First-principles data

Within HSEsol, the (010) surface of SrMn2F6 (C2/m) (4.1 Å film) (remark: not the ground state) is found to have an electron affinity of 2.13 eV.

Within r2SCAN, the (11-20) surface of KSbZn (P63/mmc, hexagonal) (9.0 Å thin film) is found to have an electron affinity of 2.50 eV.

Within MVS, the (001) surface of dicalcium silicate (C2/c, monoclinic) (8.9 Å thin film) is found to have an electron affinity of 1.80 eV.

The (11-20) surface of AlGeP (P3m1, trigonal) (7.8 Å thin film) was studied in LDA, where its electron affinity equals 4.63 eV.

The (010) surface of As2BaCaCd (Cmc21, orthorhombic) (8.8 Å thin film) was studied in r²SCAN+D3(BJ)-ATM, where its electron affinity equals 1.68 eV.

Within BEEF-vdW, the (010) surface of O3VZn (Cmcm, orthorhombic) (20.3 Å thin film) is found to have an electron affinity of 4.83 eV.

The (100) surface of Cr2O8Sr3 (C2, monoclinic) (4.3 Å thin film) was studied in PBEsol, where its electron affinity equals 2.61 eV.

The (010) surface of Cs4IrO4 (C2/m, monoclinic) (13.3 Å thin film) was studied in r2SCAN, where its electron affinity equals 2.23 eV.

The (010) surface of Cd2ORb2Se2 (C2/m, monoclinic) (8.5 Å thin film) was studied in r²SCAN+D4, where its electron affinity equals 2.71 eV.

The (001) surface of Ge2Sn (Cmcm, orthorhombic) (hydrogen-terminated film, 3.4 Å thick) was studied in r2SCAN, where its electron affinity equals 4.10 eV.

Within r2SCAN, the (100) surface of ordered SnS0.2Se0.8 (C2/m, monoclinic) (12.1 Å thin film) (remark: doubtful: the cells may differ in a second way, such as a distortion that only some of them made, so their differences needn't come from the stated change) is found to have an electron affinity of 3.99 eV.

The (110) surface of CuS3ScSn (Cmc21, orthorhombic) (7.2 Å thin film) was studied in HSE12, where its electron affinity equals 3.32 eV.

Within HISS, the (010) surface of Cd4HgS4Se (Cm, monoclinic) (8.3 Å thin film) is found to have an electron affinity of 4.08 eV.

A two-dimensional crystal of 14H polytype of lead iodide (1 ML) was studied in r²SCAN+rVV10, where its electron affinity equals 3.67 eV.

Within HSEsol, the (11-20) surface of Al2InN4Sc (P3m1, trigonal) (5.0 Å thin film) is found to have an electron affinity of 3.28 eV.

A (11-20) slab of Al2As2InN (about 8 Å thick, orientation given in the ordered crystal's axes, with antimony in place of the outermost arsenic) was studied in PBEsol+D3(BJ)-ATM+SOC, where its electron affinity equals 4.20 eV.

Hf_Zr in a sheet of I2Se2Zr (with 16.7% hafnium) was studied in LDA, where its electron affinity equals 4.72 eV.

The (11-20) surface of Cl6GeScTl (P312, trigonal) (10.0 Å thin film) was studied in HSE06, where its electron affinity equals 2.96 eV.

The (100) surface of BiO8V2Y (I-4m2, tetragonal) (3.6 Å thin film) was studied in HSE12+SOC, where its electron affinity equals 3.49 eV.

Within PBEsol, a (110) slab of CaSnSr (ca. 11 Å thick, outermost calcium exchanged for lead) is found to have an electron affinity of 3.56 eV.

Within HISS+SOC, a two-dimensional crystal of BrF2GeTl (P21/m, monoclinic) (1 ML) (remark: doubtful: the cell may not be fully relaxed) is found to have an electron affinity of 2.59 eV.

The (100) surface of OSb2Sr4 (I4mm, tetragonal) (9.9 Å thin film) was studied in SCAN+rVV10, where its electron affinity equals 2.34 eV.

Within LDA, the (10-11) surface of calcium titanate (R-3, rhombohedral) (8.7 Å thin film) is found to have an electron affinity of 1.58 eV.

The (100) surface of ordered GaP0.2Sb0.8 (Imm2, orthorhombic) (8.5 Å thin film) was studied in HSE06, where its electron affinity equals 3.72 eV.

Within r²SCAN+D3(BJ), a sheet of VSe2H (R3m) (1 layer) is found to have an electron affinity of 4.35 eV.

Within r²SCAN+D3(BJ), the (100) surface of magnesium titanate (P-1, triclinic) (10.0 Å thin film) is found to have an electron affinity of 1.83 eV.

Within PBEsol, a (100) film of Zn2Ge3O8 (about 10 Å thick (on the ordered crystal's own axes), with Mg for the outermost Zn) is found to have an electron affinity of 2.63 eV.

Within r²SCAN+D4, a two-dimensional crystal of Bi2S2Se is found to have an electron affinity of 5.18 eV.

A two-dimensional crystal of HfPtS6Sn was studied in N12, where its electron affinity equals 4.83 eV.

Within vdW-DF2, a two-dimensional crystal of Se4SnZr (Imm2, orthorhombic) (1 ML) (remark: doubtful) is found to have an electron affinity of 5.10 eV.

Within HSE06, the (010) surface of distrontium cerate (Pbam, orthorhombic) (5.1 Å thin film) is found to have an electron affinity of 1.08 eV.

The (100) surface of ordered InP0.5As0.5 (Pca21, orthorhombic) (7.3 Å thin film) was studied in GAM, where its electron affinity equals 3.86 eV.